First-principles data

ωB97M-V/SMD//B3LYP-D4 with 12 explicit outer waters run on [In(C3H4N2)(H2O)5]³⁺(aq) + C3H4N2(aq) ⇌ [In(C3H4N2)2(H2O)4]³⁺(aq) + H2O, ligand, in any protonation state: pyrazole (remark: this method missed its lab check; the method's mean absolute error on like measurements is 1.8 log units) finished: binding constant expressed as log10 K at 25 °C = 2.4, standard reaction free energy ΔG° at 25 °C = -13.5 kJ mol⁻¹
ωB97M-V/SMD//B3LYP-D4 with 12 explicit outer waters plus a DLPNO-CCSD(T) correction found without them run on [Zn(H2O)6]²⁺ + C2H3N4⁻ = [Zn(C2H3N4)(H2O)5]⁺ + H2O (aqueous), ligand, in any protonation state: 3-amino-1,2,4-triazole (remark: the same calculation in ωB97M-V/SMD missed its lab check; the method's mean absolute error on like measurements is 2.3 log units) finished: binding constant expressed as log10 K at 25 °C = 6.0